PBEsol predicts that Mn<sub>Al</sub><sup>0</sup> in Sc<sub>2</sub>Mn<sub>3</sub>Al (#166) (24-atom supercell, referenced to the pure elements) has a formation enthalpy of 0.33 eV.
HSE06 predicts that Ni<sub>Co</sub><sup>0</sup> (next to 5 Si and 3 Ti) in TiCo<sub>2</sub>NiSi<sub>5</sub> (#156) (36-atom supercell, referenced to the pure elements) (remark: doubtful: it includes the strain energy of another functional's geometry) has a formation enthalpy of -0.47 eV.
LDA predicts that v<sub>O</sub><sup>0</sup> (site 4 of 4) in CaZrTi<sub>2</sub>O<sub>7</sub> (#5) (33-atom supercell, referenced to the pure elements) (remark: doubtful: it includes the strain energy of another functional's geometry) has a formation enthalpy of 6.41 eV.
PBEsol predicts that v<sub>Pb</sub><sup>0</sup> in LiNbO3-type ZnPbO<sub>3</sub> (40-atom supercell, referenced to the pure elements) has a formation enthalpy of 7.88 eV.
PBEsol predicts that Ge<sub>S</sub><sup>0</sup> (site 3 of 3) in a sheet of InGeS<sub>3</sub> (30-atom supercell, referenced to the pure elements) has a formation enthalpy of 1.90 eV.
vdW-DF-cx predicts that Te<sub>Se</sub><sup>0</sup> (site 2 of 3) in Hf<sub>4</sub>S<sub>3</sub>Se<sub>3</sub>Te<sub>2</sub> (#1) (24-atom supercell, referenced to the pure elements) (remark: doubtful: it includes the strain energy of another functional's geometry) has a formation enthalpy of 0.82 eV.
PET-OMAD-S (machine-learned potential) predicts that v<sub>Ti</sub><sup>0</sup> (site 5 of 6) in Ti<sub>2</sub>CN (#156) (48-atom supercell, referenced to the pure elements) has a formation enthalpy of 5.91 eV.
r2SCAN+rVV10 predicts that O<sub>i</sub><sup>0</sup> in KNbO<sub>3</sub> (#38) (30-atom supercell, referenced to the pure elements) has a formation enthalpy of 1.59 eV.
MACE-MPA-0 (machine-learned potential) gives a neutral O vacancy in ZnInNO (Pmc21) (32-atom cell, from the pure elements) a formation enthalpy of 3.85 eV.
r2SCAN+D3(BJ) gives v<sub>Se</sub><sup>0</sup> (site 7 of 9) in Sn<sub>2</sub>Pt<sub>3</sub>SSe<sub>9</sub> (#156) (45-atom supercell, referenced to the pure elements) a formation enthalpy of 1.55 eV.
HSE06 gives Ga<sub>Cu</sub><sup>0</sup> in CuGaSi<sub>2</sub>O<sub>6</sub> (#146) (40-atom supercell, referenced to the pure elements) (remark: doubtful: it includes the strain energy of another functional's geometry) a formation enthalpy of 2.37 eV.
r²SCAN predicts that v<sub>O</sub><sup>0</sup> (site 1 of 3) in ZnO (#160) (O-rich environment, 24 atoms per supercell) has a formation enthalpy of 4.22 eV.
PBEsol predicts that v<sub>Sr</sub><sup>0</sup> in Sr<sub>3</sub>IrN<sub>3</sub> (#176) (28-atom supercell, referenced to the pure elements) has a formation enthalpy of 2.50 eV.
PBEsol gives v<sub>Ba</sub><sup>0</sup> in BaAu<sub>3</sub>Ga<sub>2</sub> (#191) (36-atom supercell, referenced to the pure elements) a formation enthalpy of 2.44 eV.
PET-MAD-S 1.6 (machine-learned potential) predicts that v<sub>S</sub><sup>0</sup> (site 1 of 2) in Pt<sub>3</sub>TeS<sub>2</sub>Se<sub>3</sub> (#156) (36-atom supercell, referenced to the pure elements) (remark: doubtful: it includes the strain energy of another functional's geometry) has a formation enthalpy of 2.20 eV.
PET-OMat-S (machine-learned potential) predicts that v<sub>Co</sub><sup>0</sup> (next to 5 Hf and 3 Zr) in ordered Hf<sub>0.75</sub>Zr<sub>0.25</sub>Co (#166) (32-atom supercell, referenced to the pure elements) has a formation enthalpy of 1.13 eV.
PET-OMat-S (machine-learned potential) gives v<sub>Se</sub><sup>0</sup> (site 2 of 2) in Sc<sub>4</sub>GeSe<sub>3</sub> (#139) (32-atom supercell, referenced to the pure elements) a formation enthalpy of 3.78 eV.
PBEsol gives a neutral Ga vacancy (4-fold site) in MgZnGa4O8 (C2/m) (28-atom cell, from the pure elements) a formation enthalpy of 8.89 eV.
r2SCAN+rVV10 gives a neutral Cr-on-Mo antisite in MoCr2 (P63/mmc) (36-atom cell, Cr-rich) a formation enthalpy of 1.26 eV.
SevenNet-l3i5 (machine-learned potential) gives Xe<sub>i</sub><sup>0</sup> in Sr<sub>3</sub>P<sub>2</sub> (#164) (P-rich environment, 30 atoms per supercell) a formation enthalpy of 1.97 eV.
r²SCAN predicts that v<sub>Ga</sub><sup>0</sup> (site 4 of 5) in InGa<sub>5</sub>P<sub>2</sub>As<sub>4</sub> (#8) (36-atom supercell, referenced to the pure elements) (remark: doubtful) has a formation enthalpy of 3.79 eV.
PET-OMat-S+D3(BJ) (machine-learned potential) gives v<sub>S</sub><sup>0</sup> (3-fold site) in Cs<sub>2</sub>CaCd<sub>2</sub>S<sub>4</sub> (#12) (36-atom supercell, referenced to the pure elements) a formation enthalpy of 2.52 eV.
r2SCAN+SOC gives Ge<sub>Pd</sub><sup>0</sup> (site 1 of 3) in Ca<sub>2</sub>ScPd<sub>4</sub>Ge<sub>3</sub> (#115) (30-atom supercell, referenced to the pure elements) (remark: doubtful: it includes the strain energy of another functional's geometry) a formation enthalpy of 1.11 eV.
PBEsol gives a neutral Cd vacancy (site 7 of 7) in Cd7Se5Te2 (R3m) (42-atom cell, from the pure elements) a formation enthalpy of 2.91 eV.